With r2SCAN+rVV10, we obtain for a C atom (in C4F5; bonded to F and C, and to O of the surface) of reacted hexafluorobutadiene (split into F (on Ga) and C4F5 (on Ga and O)) on bare β-Ga2O3(010) (coverage 0.73 per nm²) (remark: the surface is metastable, as it has a lower form; other products may be lower) a length of the C–F bond of 1.30 Å, a C–C bond length of 1.49 Å, a C–O bond length to the surface of 1.22 Å and a vertical distance above the highest heavy atom of the adsorbate-free surface of 1.1 Å.